{"formula": "Mg6CuO7", "sg": "R-3m", "xc": "GGA-PBEsol", "volume per atom [Å^3/atom]": 9}
{"formula": "LiZnAuSn", "sg": "#216", "xc": "GGA-PBEsol", "volume per atom [Å^3/atom]": 17}
{"formula": "Ga4Al4P7As", "sg": "#156", "case": "-0.5% axial strain in the [0001] direction", "xc": "GGA-PBEsol", "volume per atom [Å^3/atom]": 21}
{"formula": "InB3P4", "sg": "#215", "xc": "GGA-PBE", "volume per atom [Å^3/atom]": 15}